Relaxed structures from a DFT study of an N dangling bond (backed by two Si) near the interface of Si3N4 on GaN(1-100)

They can include metastable forms and reference structures, such as a clean host or a free molecule. Learned potentials proposed many of the starting structures, and made any amorphous part.

A reaction's end (Ga80H19N150Si50, net moment 1 μB), relaxed in HSE06:
299
Lattice="12.7344 0 0 0 10.3688 0 -0.7444 -0.0573 24.4299" pbc="T T T"
Ga 10.936 2.442 0.531
Ga 7.793 2.605 0.456
N 4.555 4.493 0.53
Ga 4.653 2.481 0.555
N 1.424 9.603 0.594
Ga 1.452 2.522 0.666
N 10.828 4.46 0.746
N 1.296 4.569 0.684
N 7.69 4.615 0.696
N 10.841 9.688 0.683
N 4.741 9.72 0.805
Ga 1.272 7.685 0.907
Ga 10.837 7.722 0.931
Ga 4.551 7.761 0.937
Ga 7.72 7.718 0.969
N 7.775 9.655 0.974
N 12.536 1.916 1.549
N 6.246 1.983 1.543
N 9.332 1.952 1.534
Ga 12.538 10.331 1.524
N 3.077 1.933 1.609
Ga 2.942 5.148 1.591
Ga 3.02 10.34 1.634
Ga 9.359 0.013 1.742
Ga 6.11 5.149 1.698
Ga 9.284 5.139 1.745
Ga 12.444 5.142 1.695
N 2.913 7.098 1.746
Ga 6.224 0.044 1.792
N 6.104 7.082 1.835
N 12.415 7.101 1.845
N 9.284 7.077 1.875
Ga 12.518 2.539 3.44
Ga 9.338 2.556 3.45
N 2.966 4.517 3.441
N 12.525 9.716 3.416
Ga 3.007 2.563 3.468
Ga 6.178 2.569 3.46
N 6.127 4.508 3.505
N 9.304 4.495 3.546
N 12.491 4.491 3.508
N 2.979 9.699 3.461
Ga 2.935 7.736 3.575
Ga 6.128 7.753 3.63
Ga 12.477 7.758 3.622
N 6.162 9.717 3.577
N 9.355 9.713 3.551
Ga 9.312 7.751 3.652
N 1.392 1.929 4.374
N 4.588 1.933 4.405
N 7.756 1.932 4.404
N 10.933 1.925 4.39
Ga 1.366 5.139 4.413
Ga 4.533 5.154 4.435
Ga 1.374 10.345 4.382
Ga 10.963 10.345 4.427
Ga 4.548 10.351 4.443
Ga 10.91 5.139 4.465
Ga 7.717 5.152 4.468
N 1.351 7.097 4.48
N 4.522 7.107 4.492
N 7.711 7.103 4.526
N 10.902 7.095 4.532
Ga 7.761 10.353 4.471
Ga 1.382 2.557 6.244
N 1.375 9.699 6.227
Ga 4.57 2.57 6.266
Ga 7.747 2.565 6.272
Ga 10.933 2.552 6.261
N 1.378 4.51 6.259
N 4.551 4.521 6.273
N 7.721 4.513 6.294
N 10.911 4.502 6.297
Ga 1.362 7.74 6.306
Ga 7.72 7.747 6.345
Ga 10.906 7.737 6.346
Ga 4.538 7.752 6.321
N 4.543 9.708 6.267
N 7.75 9.703 6.282
N 10.951 9.696 6.263
Ga 6.146 -0.015 7.166
N -0.201 1.916 7.192
N 2.973 1.933 7.189
N 6.155 1.94 7.21
N 9.343 1.921 7.194
Ga -0.217 5.133 7.199
Ga 9.312 5.14 7.228
Ga 2.962 5.153 7.207
Ga 6.135 5.159 7.224
N 2.949 7.107 7.224
N 6.125 7.113 7.245
N 9.306 7.094 7.248
N 12.509 7.089 7.222
Ga -0.195 10.331 7.189
Ga 2.949 10.347 7.178
Ga 9.352 10.336 7.173
Ga 2.98 2.583 9.036
Ga 9.344 2.552 9.049
N -0.212 4.486 9.037
Ga -0.243 7.724 9.044
Ga 2.95 7.755 9.046
N -0.182 9.68 9.027
N 2.959 9.711 9.012
N 6.149 9.724 8.978
N 9.343 9.68 8.985
Ga -0.193 2.534 9.051
Ga 6.16 2.592 9.066
N 2.982 4.532 9.056
N 6.143 4.535 9.065
N 9.292 4.5 9.068
Ga 9.285 7.725 9.078
Ga 6.13 7.769 9.075
Ga 4.564 0.033 9.87
Ga 7.754 -0.017 9.869
Ga 10.91 5.095 9.949
N 10.89 7.048 9.944
Ga 10.935 10.29 9.906
N 1.417 1.909 9.998
N 7.76 1.946 9.998
N 10.946 1.876 9.973
N 4.552 1.993 10.013
Ga 1.376 5.133 9.961
Ga 4.574 5.176 10.014
Ga 7.707 5.156 10.042
N 1.35 7.093 9.951
N 4.532 7.129 9.987
N 7.692 7.107 10.041
Ga 1.396 10.323 9.992
N 7.757 9.688 11.639
N 4.612 9.782 11.647
N 10.947 9.59 11.691
Ga 1.459 2.528 11.836
Ga 10.973 2.461 11.823
N 10.9 4.404 11.757
N 1.404 4.472 11.789
Ga 10.833 7.647 11.763
Ga 1.295 7.739 11.752
Ga 4.484 7.826 11.782
Ga 7.795 2.599 11.855
Ga 4.564 2.674 11.872
N 4.608 4.622 11.887
N 7.656 4.552 11.91
Ga 7.65 7.765 11.892
N 1.433 9.695 11.86
Ga 6.225 0.052 12.54
N 6.173 1.972 12.65
N -0.301 6.968 12.643
Ga 9.358 10.15 12.614
Ga -0.237 4.967 12.706
N 2.853 7.106 12.71
Ga -0.231 10.251 12.744
Ga 3.136 -0.031 12.766
N 9.382 1.74 12.79
N -0.096 1.857 12.757
Ga 9.33 4.963 12.783
Ga 2.942 5.171 12.76
N 9.268 6.946 12.769
N 5.998 7.378 12.94
N 3.032 1.933 12.991
Ga 6.119 5.304 13.036
H 6.167 2.148 13.654
N 3.844 9.171 14.147
H 11.973 9.879 14.14
Si 2.671 7.988 14.228
N 8.969 9.206 14.204
Si -0.3 7.429 14.306
Si 5.457 8.558 14.346
N 9.301 3.888 14.371
N -0.305 4.054 14.354
N 3.166 4.357 14.419
Si 9.277 7.549 14.439
N 6.373 9.974 14.37
Si 9.583 2.199 14.502
Si -0.108 2.392 14.456
Si 2.907 2.674 14.648
N 1.058 8.455 14.626
N 6.016 5.005 14.994
N 10.878 7.514 14.969
N 11.167 1.786 15.124
Si 7.88 10.046 15.177
N 1.397 2.158 15.403
N 0.278 6.302 15.444
H 11.172 0.854 15.518
Si 4.472 4.437 15.524
N 8.421 6.326 15.493
N 8.586 1.236 15.622
N 2.875 7.157 15.695
N 4.262 2.67 15.816
Si -0.365 4.831 15.849
N 5.58 7.587 15.755
Si 9.176 4.689 15.85
H 10.932 7.268 15.948
Si 6.758 6.31 16.025
Si 1.275 7.459 16.098
H 7.326 3.524 16.442
N 10.773 4.854 16.515
N 7.701 9.049 16.54
Si 4.199 7.132 16.685
H 6.731 8.776 16.662
N 2.214 0.127 16.921
N 8.246 3.566 16.878
N 4.266 5.39 16.986
Si 1.604 1.775 17.139
H 1.571 4.877 17.118
N 0.637 4.5 17.235
Si 8.651 1.892 17.279
Si 4.409 2.257 17.472
N 0.797 8.037 17.581
H 9.909 9.787 17.593
N 6.61 6.27 17.898
Si 8.53 9.474 17.941
Si 1.023 9.736 17.866
N 12.035 9.956 17.948
N 4.767 0.616 18.024
Si 10.861 5.343 18.121
N 3.838 8.121 18.075
Si 3.42 9.856 18.101
N 2.837 2.528 18.153
N 5.6 3.305 18.247
Si 5.371 5.107 18.246
N 7.736 0.678 18.286
N 0.235 2.005 18.29
N 10.094 2.124 18.274
N 10.9 7.037 18.301
Si 12.071 8.218 18.461
Si 11.486 1.059 18.704
Si 0.368 3.714 18.729
H 2.341 6.196 18.797
Si 6.207 0.286 18.985
N 9.332 5.135 18.972
N 8.46 8.086 18.963
N 11.572 4.225 19.246
Si 6.857 7.522 19.263
N 2.075 9.858 19.263
Si 9.956 3.524 19.405
Si 9.533 6.843 19.384
Si 3.409 6.999 19.381
N 6.043 9.021 19.381
N 4.754 5.865 19.7
Si 5.78 2.795 19.906
Si 2.757 2.923 19.856
N 1.587 4.223 19.899
H 7.503 4.357 19.884
N -0.17 8.361 20.076
H 5.315 8.941 20.082
N 11.03 0.462 20.352
N 6.015 1.186 20.473
N 4.303 3.29 20.535
Si 1.457 8.886 20.515
H 1.986 0.888 20.596
N 6.949 3.856 20.582
N 2.793 7.801 20.789
N 9.436 2.832 20.922
H 12.063 3.327 20.946
N 2.115 1.813 20.987
N 9.965 6.885 21.005
N 6.86 7.246 20.997
Si 4.777 4.836 21.114
H 10.662 6.168 21.217
Si 11.855 9.514 21.155
H 6.957 6.286 21.286
Si 1.748 4.996 21.457
Si 10.595 1.703 21.553
N -0.657 2.523 21.563
N 0.685 9.801 21.78
Si 8.016 3.244 21.869
N 3.349 5.27 21.883
Si 0.939 2.307 22.144
Si 5.942 0.988 22.219
N 1.149 6.381 22.361
Si 9.78 7.824 22.384
Si 6.95 8.264 22.445
H 3.612 1.585 22.462
H 11.557 3.898 22.466
Si 2.627 7.403 22.482
N 10.972 9.059 22.522
N 1.232 3.903 22.631
N 8.512 9.034 22.636
N 5.58 4.863 22.681
N 5.747 9.618 22.68
N 7.096 2.102 22.885
N 8.445 4.601 22.855
N 11.454 4.841 22.855
N 4.326 1.27 23.141
N 2.667 9.158 23.065
N 10.112 1.317 23.183
Si 0.331 5.178 23.427
Si 4.084 5.313 23.441
Si 9.832 10.018 23.387
Si 1.201 10.07 23.37
Si 6.997 5.338 23.526
Si 4.158 9.866 23.487
N 1.031 1.383 23.558
Si 9.955 5.155 23.581
N 6.893 7.036 23.645
N 9.887 6.819 23.726
N 3.765 6.95 23.676
H 0.003 6.79 24.088
H 6.988 9.861 24.424

A reaction's end (Ga80H17N150Si50, net moment 1 μB), relaxed in HSE06:
297
Lattice="12.7344 0 0 0 10.3688 0 -0.7444 -0.0573 24.4299" pbc="T T T"
Ga 4.686 2.414 0.461
Ga 10.943 2.435 0.529
Ga 7.785 2.588 0.452
N 4.558 4.465 0.531
N 1.425 9.607 0.616
Ga 1.471 2.521 0.676
N 10.832 4.453 0.748
N 1.302 4.565 0.691
N 7.691 4.605 0.698
N 10.845 9.687 0.689
Ga 1.283 7.684 0.906
Ga 10.839 7.719 0.925
Ga 4.55 7.753 0.937
N 4.729 9.69 0.853
Ga 7.713 7.709 0.961
N 7.766 9.648 0.978
N 9.34 1.946 1.541
Ga 12.543 10.33 1.519
N 3.099 1.928 1.613
N 12.544 1.916 1.559
N 6.257 1.989 1.586
Ga 2.956 5.133 1.58
Ga 3.029 10.336 1.639
Ga 9.354 0.006 1.732
Ga 6.105 5.126 1.686
Ga 9.281 5.134 1.735
Ga 12.448 5.141 1.687
Ga 6.217 0.051 1.789
N 2.913 7.082 1.76
N 6.103 7.062 1.839
N 12.419 7.098 1.845
N 9.285 7.073 1.873
Ga 12.522 2.538 3.437
Ga 9.34 2.553 3.443
N 2.971 4.512 3.444
N 12.527 9.716 3.422
Ga 3.025 2.558 3.454
Ga 6.183 2.569 3.459
N 6.128 4.509 3.511
N 9.307 4.494 3.544
N 12.494 4.491 3.509
N 2.976 9.697 3.476
Ga 2.937 7.733 3.573
Ga 6.13 7.75 3.62
Ga 9.313 7.749 3.643
Ga 12.48 7.757 3.617
N 6.166 9.713 3.585
N 9.356 9.713 3.55
N 1.399 1.931 4.373
N 4.594 1.93 4.416
N 7.763 1.932 4.413
N 10.937 1.925 4.392
Ga 1.371 5.138 4.405
Ga 4.536 5.154 4.432
Ga 1.376 10.345 4.382
Ga 4.553 10.347 4.442
Ga 10.962 10.344 4.422
Ga 10.912 5.14 4.458
Ga 7.718 5.152 4.461
N 1.352 7.097 4.483
N 4.525 7.107 4.497
N 7.714 7.103 4.527
N 10.903 7.096 4.531
Ga 7.763 10.352 4.469
Ga 1.386 2.558 6.237
N 1.375 9.701 6.23
Ga 4.574 2.57 6.264
Ga 7.751 2.565 6.27
Ga 10.935 2.552 6.258
N 1.38 4.511 6.255
N 4.552 4.521 6.273
N 7.724 4.513 6.292
N 10.913 4.503 6.294
Ga 1.363 7.74 6.304
Ga 7.722 7.748 6.341
Ga 10.907 7.737 6.342
Ga 4.541 7.752 6.32
N 4.545 9.708 6.271
N 7.753 9.703 6.284
N 10.952 9.697 6.262
Ga 6.149 -0.015 7.165
N -0.198 1.917 7.188
N 2.974 1.934 7.187
N 6.158 1.941 7.211
N 9.346 1.922 7.195
Ga -0.215 5.134 7.195
Ga 9.313 5.14 7.224
Ga 2.965 5.154 7.205
Ga 6.138 5.159 7.223
N 2.95 7.108 7.223
N 6.127 7.114 7.245
N 9.308 7.094 7.246
N 12.509 7.09 7.221
Ga -0.195 10.331 7.188
Ga 2.95 10.346 7.177
Ga 9.354 10.336 7.173
Ga -0.192 2.534 9.05
Ga 2.981 2.582 9.034
Ga 9.346 2.551 9.05
N -0.211 4.486 9.033
Ga -0.243 7.724 9.044
Ga 2.952 7.754 9.046
N -0.183 9.681 9.025
N 2.959 9.711 9.01
N 6.151 9.725 8.977
N 9.345 9.68 8.984
Ga 6.163 2.591 9.067
N 2.983 4.532 9.052
N 6.145 4.535 9.062
N 9.293 4.5 9.064
Ga 9.285 7.724 9.077
Ga 6.132 7.768 9.076
Ga 4.566 0.032 9.87
Ga 7.756 -0.018 9.873
Ga 10.91 5.094 9.949
N 10.89 7.048 9.941
N 1.351 7.093 9.948
Ga 10.935 10.289 9.91
N 1.418 1.908 9.993
N 7.761 1.945 9.997
N 10.948 1.876 9.971
N 4.553 1.992 10.008
Ga 1.377 5.132 9.962
Ga 4.575 5.175 10.014
Ga 7.709 5.154 10.043
N 4.533 7.128 9.984
N 7.694 7.106 10.039
Ga 1.397 10.322 9.992
N 7.759 9.685 11.639
N 4.614 9.78 11.642
N 10.946 9.587 11.691
Ga 1.458 2.524 11.837
Ga 10.972 2.458 11.828
N 10.899 4.401 11.753
N 1.405 4.469 11.785
Ga 10.831 7.644 11.764
Ga 1.296 7.735 11.753
Ga 4.485 7.824 11.784
Ga 7.797 2.596 11.859
Ga 4.565 2.671 11.873
N 7.657 4.549 11.907
N 4.609 4.618 11.882
Ga 7.652 7.763 11.896
N 1.433 9.693 11.855
Ga 6.225 0.046 12.543
N 6.173 1.967 12.647
N -0.302 6.962 12.633
Ga 9.358 10.147 12.623
Ga -0.237 4.963 12.706
N 2.854 7.101 12.704
Ga -0.229 10.247 12.748
N 9.381 1.738 12.791
N -0.098 1.853 12.752
Ga 9.331 4.96 12.79
Ga 2.943 5.167 12.762
N 9.268 6.943 12.768
Ga 3.137 10.334 12.766
N 6.001 7.372 12.935
N 3.033 1.93 12.983
Ga 6.119 5.302 13.043
H 6.165 2.143 13.651
N 3.844 9.164 14.136
H 11.969 9.878 14.14
Si 2.672 7.981 14.228
N 8.962 9.2 14.208
N -0.318 4.048 14.348
Si -0.298 7.422 14.299
N 9.297 3.885 14.374
N 3.17 4.351 14.414
Si 9.276 7.544 14.444
Si 5.457 8.554 14.352
N 6.372 9.971 14.37
Si 9.58 2.196 14.511
Si -0.109 2.389 14.457
N 1.059 8.449 14.612
Si 2.909 2.669 14.652
N 6.015 5.003 14.993
N 10.88 7.51 14.961
N 11.166 1.781 15.121
Si 7.877 10.044 15.186
N 1.396 2.155 15.395
N 0.285 6.291 15.424
H 11.171 0.861 15.542
Si 4.472 4.432 15.528
N 8.417 6.324 15.492
N 8.583 1.232 15.628
N 2.876 7.153 15.692
N 4.265 2.665 15.816
Si -0.371 4.83 15.847
N 5.574 7.581 15.754
Si 9.173 4.687 15.857
H 10.939 7.285 15.946
Si 6.755 6.311 16.035
Si 1.273 7.45 16.094
H 7.323 3.518 16.446
N 10.769 4.861 16.515
N 7.691 9.051 16.547
Si 4.194 7.127 16.695
H 6.717 8.797 16.678
N 2.218 0.118 16.896
N 8.244 3.562 16.88
N 4.263 5.383 16.987
Si 1.606 1.76 17.136
H 1.569 4.866 17.108
N 0.631 4.499 17.226
Si 8.646 1.886 17.296
Si 4.41 2.25 17.479
N 0.789 8.028 17.568
H 9.899 9.788 17.596
N 6.603 6.265 17.897
Si 1.03 9.726 17.853
N 12.037 9.952 17.944
N 4.774 0.614 18.033
Si 8.521 9.476 17.953
N 2.831 2.525 18.138
Si 10.861 5.345 18.126
N 3.839 8.116 18.078
Si 3.421 9.86 18.104
N 7.728 0.676 18.304
N 0.236 2.001 18.287
N 10.094 2.12 18.28
N 5.591 3.301 18.266
Si 5.364 5.1 18.255
N 10.908 7.038 18.317
Si 12.083 8.218 18.479
Si 11.49 1.049 18.71
Si 0.366 3.71 18.72
H 2.331 6.208 18.85
Si 6.199 0.287 19.03
N 9.333 5.134 18.974
N 8.456 8.079 18.96
N 11.573 4.223 19.242
N 2.078 9.869 19.232
Si 6.852 7.518 19.273
Si 9.962 3.523 19.414
Si 9.532 6.843 19.389
Si 3.411 7.017 19.407
N 6.036 9.015 19.404
N 4.755 5.862 19.706
Si 2.741 2.888 19.849
Si 5.761 2.771 19.931
N 1.575 4.202 19.89
H 7.486 4.336 19.889
N -0.137 8.381 20.084
H 5.343 8.944 20.144
N 11.032 0.454 20.357
N 6 1.18 20.515
N 4.273 3.276 20.54
Si 1.492 8.965 20.53
N 6.943 3.833 20.594
N 2.812 7.847 20.809
N 9.462 2.838 20.941
N 2.169 1.749 21.001
H -0.616 3.322 20.952
N 9.966 6.884 21.009
N 6.875 7.23 21
Si 4.766 4.825 21.116
H 10.675 6.177 21.213
Si 11.868 9.511 21.166
H 7.019 6.274 21.284
Si 1.747 4.988 21.447
N -0.597 2.492 21.534
Si 10.628 1.704 21.554
N 0.683 9.82 21.805
Si 8.02 3.228 21.879
N 3.343 5.277 21.874
Si 0.992 2.291 22.159
Si 5.873 1.009 22.305
N 1.145 6.377 22.353
Si 9.777 7.823 22.388
Si 6.931 8.268 22.443
H 11.571 3.88 22.468
Si 2.624 7.422 22.492
N 10.972 9.054 22.526
N 1.248 3.9 22.641
N 5.568 4.85 22.685
N 8.511 9.027 22.652
N 5.734 9.586 22.669
N 7.114 2.101 22.908
N 8.445 4.599 22.856
N 11.46 4.817 22.863
N 2.675 9.159 23.11
N 10.145 1.318 23.193
N 4.437 1.253 23.326
Si 0.343 5.17 23.422
Si 4.068 5.296 23.44
Si 9.833 10.017 23.384
Si 1.226 10.081 23.382
Si 6.989 5.329 23.522
Si 4.168 9.921 23.523
N 1.045 1.389 23.584
Si 9.956 5.146 23.575
N 6.893 7.026 23.643
N 9.901 6.809 23.727
N 3.738 6.923 23.694
H 0.022 6.796 24.087
H 6.96 9.846 24.424
